Calculated properties

monoclinic ZnHgSeS (Cc), -2.4% uniaxial deformation along [010]; PBEsol; average volume per atom: 23.4 Å3/atom